the Mo(CH$_{3}$)Cl adsorbate on Mo(321) was studied in rev-vdW-DF2, where its shortest bond from adsorbate Mo to surface Mo equals 2.41 Å, its shortest bond from adsorbate C to surface Mo equals 2.33 Å, its shortest bond from adsorbate Cl to surface Mo equals 2.55 Å, its Mo-C bond length within the adsorbate equals 2.48 Å, its longest C-H bond length within the adsorbate equals 1.13 Å and its Mo-Cl bond length within the adsorbate equals 2.46 Å.